| Crystal | Symmetry | Case | Theory | Remark | Result |
|---|---|---|---|---|---|
| 2-atom Ta cluster on TiN(111) terminated by a complete O layer at the positions of the next N layer | - | prior to any reaction with the substrate | r²SCAN+rVV10 | this method missed its lab check; rests on an intact structure that is metastable against reacting with the surface; its magnetic state differs between methods; an idealized termination | energy of the heaped or upright form less the flat-lying form 1.25 eV |
| V_C near the interface of SiO2 on the polar faces of 4H-SiC | - | in 4H-SiC at a depth of 1.3 Å from its Si-face (0001) interface with SiO2 (no. 1), 4 Si in the site's first shell | HISS | one site in one model; the defect moves or rebonds away from this site; the same calculation in HSE06 missed its lab check | (+2/+1) charge transition level above the VBM of 4H-SiC 1.78 eV |
| polar Pca2₁ ZrO2 containing Nd on 6.25% of cation sites together with compensating O-site vacancies on 1.56% of O sites | - | (001) film, ε_xx = ε_yy = +2%, single SQS cell (Zr30Nd2O63) | r²SCAN+rVV10 | not checked against measurements | mean static dielectric constant at fixed strain 28.3; out-of-plane static relative permittivity of the film, strain-clamped 30.6; mean electronic dielectric constant 4.98; static relative permittivity ε_r along the long axis a at constant strain 22.8; ε_22^S (static) 31.4; static k value along the polar c axis at fixed strain 30.6 |
| missing O atom near the interface of amorphous HfO2 with amorphous InGa3Zn2O8 | - | 2.0 Å into the amorphous HfO2 from interface 2, total charge +1, reaction: H in the O vacancy → the vacancy + H on a nearby anion | r²SCAN + transition-state theory with a kT/h prefactor | one path at one site in one model; may include a change elsewhere in the stack; not checked against measurements | log10 of the ZPE-corrected forward rate constant in s⁻¹ at 125 °C -16.5; log10 of the ZPE-corrected forward rate constant in s⁻¹ at 400 °C -4.3 |
| Y-substituted wurtzite GaN (16.7% cation-site substitution) | - | (0001) thin film, in-plane biaxial strain +2%, one Ga40Y8N48 quasirandom supercell, homogeneous ferroelectric switching along the path through the planar h-BN-like configuration | DFT (LDA) | not checked against measurements | polarization reversal barrier 351.6 meV per formula unit; energy difference between the reversed and initial states at fixed dopant positions 1.0 meV per formula unit |
| InP (F-43m) with Bi on 1.56% of the P sites (3.1×10²⁰ cm⁻³) | - | periodic array of neutral dopants, at the undoped r2SCAN+rVV10 lattice, no spin-orbit coupling | LAK on r²SCAN geometries | not checked against measurements | Ω_cell × rms electron–dopant matrix element M_kk′ for k and k′ 0.93 Å⁻¹ apart at 0.88 eV from the band edge 39 eV Å³ |
| monoclinic HfO2 | No. 14 | Ti_Hf defect, defect charge of 0 | DFT-r2SCAN | - | average partial charge from Bader analysis of 2 oxygen atoms 1.9 Å away from the defect center -1.23 e; Bader charge of one O atom 2.0 Å from the defect center -1.24 e; average partial charge from Bader analysis of 2 oxygen atoms 2.1 Å away from the defect center -1.32 e; average partial charge from Bader analysis of 2 oxygen atoms 2.3 Å away from the defect center -1.33 e; Bader charge of one Hf atom 3.2 Å from the defect center 2.65 e; average partial charge from Bader analysis of 3 hafnium atoms 3.4 Å away from the defect center 2.65 e |
| clean Al(111) surface | - | O atom (bonded to C, and to Al of the surface; accepting an H bond from O) of intact adsorbed acetylacetone (enol), surface coverage 0.91 nm⁻² | RPBE ΔSCF on r²SCAN+rVV10 geometries | not checked against measurements | core-level O 1s binding-energy shift (relative to O bonded to C in gaseous Hacac, after adding the adsorbate-free surface's work function) -1.80 eV |
| Be and Ti co-doped wurtzite GaN (4.17% and 4.17% of cation sites, respectively) | - | zero pressure, one Ga44Be2Ti2N48 SQS | DFT-r2SCAN | not checked against measurements | piezoelectric coupling coefficient k_t^2 1.3 % |
| a Zn vacancy with added 2 H near the interface of amorphous Al2O3 on amorphous InGaZn4O7 | - | 2.4 Å into the amorphous InGaZn4O7 from interface 1 | HISS | one site in one model; the glass itself may hold the carrier; the same calculation in HSE06 missed its lab check | trap energy E_T − E_V for the +1/0 transition, with respect to the a-InGaZn4O7 valence band 0.79 eV |
| hydroxylated rutile SnO2(110), with 4.7 terminal OH and 4.7 bridging OH per nm² | - | - | PBEsol ΔSCF on r²SCAN+rVV10 geometries | its lab check passed, but had no case like this; its calibration, in a metal, may not carry over | vacuum-referenced Sn 3d5/2 XPS binding energy of the interior component at a depth of roughly 7 Å (calibrated to a single measured peak) 491.76 eV |
| amorphous InGaZnO4 | - | Zn atom (bonded to 3 O; to 4 O without the defect; 2.68 Å from the defect) at interstitial H (charge -1; as a hydroxyl; nearest metals Ga at 2.4 Å, Zn at 2.7 Å, In at 2.7 Å, Ga at 2.9 Å and Ga at 3.0 Å) | DFT-r2SCAN | such values missed their lab check; a learned potential made the glass; metals trap two of the electrons, and in HSE06 such forms are almost never as stable as charge +1; includes a lasting rearrangement of the glass | nuclear quadrupole coupling constant C_Q of ⁶⁷Zn 51.3 MHz; quadrupole asymmetry parameter η 0.28 |